crystal & symmetry & functional & elastic modulus C$_{44}$ [GPa] & direction-averaged ω$_{p}$ [eV] & Drude plasma frequency for light polarized in the basal plane [eV] & Drude plasma energy ħω_p along the c axis [eV] & direction-averaged ρλ [10⁻¹⁶ Ω m²] & ab-plane ρ × λ [10⁻¹⁶ Ω m²] \\
\hline
BaSc$_{2}$La & No. 123 & PBEsol & 24.97 & 3.499 & 3.954 & 2.337 & 13.47 & 10.70 \\